GGA-PBEsol run on Mn2Ir5Rh5 (Pmmm), +3% shear strain between [010] and [100] finished: magnetic moment per atom = 0.3 Bohr magnetons per atom
HSE run on MnPd2Co (I4/mmm) finished: magnetic moment per atom = 1.7 Bohr magnetons per atom
vdW-DF-cx+U run on Gd3AlO (P-4m2), at 3 GPa finished: magnetic moment per atom = 0.0 Bohr magnetons per atom
OFR2 run on trigonal Mo₂VPb₂Se₁₀ (P3̄m1) finished: magnetic moment per atom = 0.1 Bohr magnetons per atom